Compound & Space group & Method & E_form [eV atom⁻¹] \\
\hline
CaMgTl2 & Fm-3m & DFT-r2SCAN & -0.33 \\